Computed values

With AM05, we obtain for InAg₅Au₆ (001) (space group Immm, No. 71) (film thickness 6.1 Å) a work function of 4.44 eV.

With PET-MAD-S 1.6 (machine-learned potential), we obtain for F on the S site (site 7 of 7) in ReW₃S₇Se (space group P3m1, No. 156) (substitution level 1/21) (remark: doubtful: it includes the strain energy of another functional's geometry) a substitution energy of -0.60 eV.

Calculations on a neutral Ge monovacancy (next to 2 Ge and 2 Pb) in PbGe₃ (space group P4̄m2, No. 115) (supercell size: 32 atoms, chemical potential limit: Ge-rich) with GGA-PBEsol yield a defect formation energy of 0.90 eV.

With r2SCAN+D3(BJ)-ATM+SOC, we obtain for SnZn₂Ag₂ (space group P4/mbm, No. 127) a density of states within about 0.4 eV of the Fermi level of 0.293 states/eV per atom.

Calculations on CdNa₂Br₃Cl (space group Amm2, No. 38) with GGA-PBEsol yield a bulk modulus of 16 GPa.

Calculations on Mn on the Co site (6-fold site) in Al₅Co₂ (space group P6₃/mmc, No. 194) (substitution level 1/8) with AM05 (remark: doubtful: it includes the strain energy of another functional's geometry) yield a substitution energy of 1.72 eV.

Calculations on KCsNH₅ (space group Cm, No. 8) with B3PW91 yield a volume of 19.1 Å³/atom.

Calculations on a neutral Ga vacancy (next to 4 N) in GaAl3N3P (space group Cm) (32-atom cell, from the pure elements) with LDA (remark: doubtful: it includes the strain energy of another functional's geometry) yield a defect formation energy of 5.84 eV.